## Mg2Hg3Te5 (space group Imm2)
PBEsol results
formation energy: -0.42 eV per atom

## tetragonal Bi2Sr2CaCu2O8 (space group I4/mmm)
LDA results
volume: 13.5 Å³ per atom

## hexagonal ScInO3 (space group P63/mmc)
LDA results
remark: without LO-TO splitting
highest zone-center phonon frequency: 655 cm⁻¹

## cubic Pd2ScHg (space group Fm-3m), cell parameters taken from Pd2AuHg
LDA results
density of states within about 0.2 eV of the Fermi level: 0.595 states/eV per atom
elastic constant C11: 162.1 GPa
elastic constant C12: 191.1 GPa
elastic constant C44: 78.09 GPa

## W2MoO9 (space group Cmmm), -1.5% uniaxial strain along [010]
PBE results
theoretical band gap: 0.29 eV

## CrB-type HfAl (space group Cmcm)
LDA results
density of states within about 0.2 eV of the Fermi level: 0.581 states/eV per atom
mean Fermi velocity: 4.592 10⁵ m/s

## orthorhombic SiSn (space group Pmma), (100) biaxial strain, ε = -1.2%
vdW-DF-C09 results
lowest optical phonon at the zone centre (negative if imaginary): -46.87 cm⁻¹

## Zr3CN2 (space group C2/m), +3% uniaxial strain along [100]
PBE results
volume: 12.6 Å³ per atom

## orthorhombic silica (SiO2) (space group Pna21), under uniaxial strain of +1.6% in the [001] direction
BKS (force field) results
remark: doubtful: this method may have relaxed the cell to another structure than the given one
energy relative to the unstrained cell: 2.033 meV/atom
uniaxial stress, positive in tension: 2.731 GPa

## hexagonal HoGdPd8C2 (space group P6/mmm)
PBE+U results
volume: 16.1 Å³ per atom

## Sr2GaTaN4 (space group P4mm)
PET-OMat-S (machine-learned potential) results
formation energy: -0.88 eV per atom

## tetragonal CdAlGaTe4 (space group I-4)
GLLB-SC results
theoretical smallest direct gap: 2.402 eV